ZrNi2Si2 (I4/mmm) by linear response in LDA => largest Stoner product 0.49